DFT results

formula & space group & case & theory & theoretical max. energy gap near E$_{F}$ [eV] & theoretical energy of the lowest unoccupied state relative to the highest occupied state [eV] \\
\hline
Al$_{4}$GaInN$_{6}$ & Cm, no. 8 & substitutional S on the N site (site 5 of 6), 8.33% S & DFT-PBE & 1.556 & 0.000 \\
Ge$_{4}$SSnTe$_{4}$ & Cm, no. 8 & substitutional Sb on the Te site (site 2 of 4), 1 in 12 & PW91 & 0.440 & 0.000 \\